Task: estimate the PBEsol result for FeCo9Pd2 (P3m1).
Answer: lowest optical-branch frequency at the BZ center (negative for an imaginary mode) 27.49 cm⁻¹

Q: What does PET-OMat-S (machine-learned potential) give for In7GaAs4P4 (Pm)?
A: The lowest optical-branch frequency at the BZ center (negative for an imaginary mode) is 37.93 cm⁻¹.

Q: What does PET-OMAD-S+D3(BJ) (machine-learned potential) give for ScTeCl (Pmmn)?
A: The lowest optical-branch frequency at the BZ center (negative for an imaginary mode) is 56.79 cm⁻¹.

Q: What does PBEsol give for NpPt2Ge2 (I4/mmm) (remark: not the ground state)?
A: The lowest optical-branch frequency at the BZ center (negative for an imaginary mode) is 54.80 cm⁻¹.

Q: What does PBEsol give for ZnTi2Te4 (C2/m)?
A: The lowest optical-branch frequency at the BZ center (negative for an imaginary mode) is 60.29 cm⁻¹.

Task: estimate the PET-OMAD-S (machine-learned potential) result for Ga3Al3P4N2 (P3m1).
Answer: lowest optical-branch frequency at the BZ center (negative for an imaginary mode) 51.25 cm⁻¹

Q: What does SevenNet-0 (machine-learned potential) give for Zn2Ti2SnO8 (C2/m)?
A: The lowest optical-branch frequency at the BZ center (negative for an imaginary mode) is 70.11 cm⁻¹.

Q: What does MACE-MPA-0 (machine-learned potential) give for BeHgCuS3 (Imm2)?
A: The lowest optical-branch frequency at the BZ center (negative for an imaginary mode) is 36.49 cm⁻¹.